Simulation summary

Formula & Space group & Case & Method & Remark & Result \\
\hline
dissociation of SnF$_{4}$(PH$_{3}$) into SnF$_{3}$(PH$_{3}$) and F in the gas phase & - & - & r2SCAN-D4//ωB97X-D3(BJ) & not checked against measurements & energy required to break the bond at T = 0 K 4.64 eV \\
vacancy-compensated In-doped Pca2₁ ZrO$_{2}$, In on 12.5% of cation sites and vacancies on 3.12% of O sites & - & at zero stress, single quasirandom Zr$_{28}$In$_{4}$O$_{62}$ supercell without domain walls, tensor axes: 1 long axis, 3 along P (P = 0 in fluorite) & DFT-r2SCAN & not checked against measurements & C$_{44}$ 74 GPa; C$_{55}$ 55 GPa; C$_{66}$ 92 GPa \\
aqueous conversion of [Cu(C3H5NO2S)(H2O)]⁻ (distorted T-shaped, singlet, ligand bound by 1 amine N and 1 thiol S) to [Cu(C3H6NO2S)(OH)]⁻ (linear, singlet, ligand bound by 1 thiol S, protonated at amine N) & - & balanced by liquid water; ligand, in any protonation state: L-cysteinate & r2SCAN-D4/SMD//B3LYP-D4 with no outer waters & not checked against measurements & standard-state Gibbs free energy change (25 °C) -8.8 kJ/mol \\
rhenium & #194 & Al in solid solution & RPBE on r2SCAN geometries & the same calculation in r2SCAN missed its lab check on differences between solutes & equilibrium activation energy for diffusion by the vacancy mechanism, relative to its most stable site 4.58 eV \\
vacancy-compensated Ca-doped Pca2₁ ZrO$_{2}$, Ca on 3.12% of cation sites and vacancies on 1.56% of O sites & - & (111) thin film, -1% epitaxial strain, one Zr$_{31}$CaO$_{63}$ SQS supercell, lowest unconstrained path found for ferroelectric switching of 32 f.u. & DFT-PBEsol & not checked against measurements & switching barrier E$_{b}$ 26.5 meV per formula unit \\
monoclinic HfO$_{2}$ (P21/c) alloyed with Lu and Nb at 3.12% and 3.12% of the metal sites, respectively & - & stress-free, Hf$_{30}$LuNbO$_{64}$ SQS supercell, one configuration & HSE06 on r2SCAN+rVV10 geometries & not checked against measurements & theoretical band gap (counting any defect levels) 4.5 eV \\
bromellite (beryllium monoxide) & - & N on the O site (N$_{O}$), q = -1, n$_{def}$ = 1 × 10²⁰ cm⁻³, no scattering by free carriers & HSE06 (partly with r2SCAN force constants) + T-matrix and Boltzmann transport & the same calculation in r2SCAN missed its lab check on dopants that give free carriers; the defect's scattering is probably a little low; the change in the bonds probably reaches beyond the atoms calculated & mean defect-induced phonon scattering rate at 3 THz 0.027 ns⁻¹; mean defect-induced phonon scattering rate at 4 THz 0.11 ns⁻¹; mean defect-induced phonon scattering rate at 6 THz 0.75 ns⁻¹; mean defect-induced phonon scattering rate at 8 THz 2.6 ns⁻¹; mean defect-induced phonon scattering rate at 12 THz 23 ns⁻¹; mean defect-induced phonon scattering rate at 16 THz 21 ns⁻¹ \\
nickel monoaluminide & #221 & niobium on a nickel site at an antiphase domain boundary lying on (112), R = 1/2[11-1] & DFT-r2SCAN & - & net atomic charge of Nb from Bader analysis, site nearest the fault plane -0.30 e; d$_{NN}$(Nb), site closest to fault plane 2.537 Å; Bader charge of Nb far from the fault -1.20 e; d$_{NN}$(Nb) far from the fault 2.588 Å; relaxation volume far from the fault 11.9 Å^3 \\
amorphous Si$_{2}$N$_{2}$O with 1.7 NH$_{2}$/nm², 3.4 OH/nm² and 3.4 NH/nm² & - & band of the Si-O stretch of OH bonded to Si (the lower in wavenumber of 2 such; 2 modes per cell), slab model with a cell area of 1.2 nm² & r2SCAN+rVV10 & not checked against measurements; one small patch, and a learned potential made the glass & IR band intensity per simulation cell (electric field along the surface normal) 12 km/mol \\
beta-gallium sesquioxide & - & Ni on the Ga site (Ni$_{Ga}$), 4i lattice site bonded to 6 O, mean bond length 2.00 Å, formation energies referenced to the elements in their standard phases & r2SCAN with HSE06 band edges & not checked against measurements & energy of defect formation with the Fermi level at the gap centre 3.03 eV; thermodynamically stable charge state at E$_{F}$ = E$_{VBM}$ + E$_{g}$/2 0.00 e \\
the reaction CHC* → C2* + H* on Al-terminated Al3Ta(110) & - & - & harmonic transition-state theory on RPBE//rev-vdW-DF2 & - & log10 of the forward rate constant in s⁻¹ at 200 °C 3.5; log10 of the forward rate constant in s⁻¹ at 300 °C 5.2; log10 of the forward rate constant in s⁻¹ at 400 °C 6.5; log10 of the reverse reaction rate per site in s⁻¹ at unit coverages and 300 °C 11.1 \\
freestanding 1T-HfSe$_{2}$ monolayer with one Se adatom & - & - & dielectric-dependent range-separated hybrid r2SCAN & a charge is only barely stable; such values missed their lab check & (+2/0) thermodynamic transition level above the valence band edge 0.05 eV; (+2/0) thermodynamic transition level below the conduction band edge 2.00 eV; ε(+2/0) vs. vacuum -6.44 eV \\